compound & space group & case & method & atom-projected moment m of the Mn atoms closest to the surface [μ_B] \\
\hline
ScMn2Ga5 & I4/mmm & (103) surface, ending in half a plane of Ga over half a plane of Sc, half a plane of Ga and Mn & r²SCAN & 3.94 \\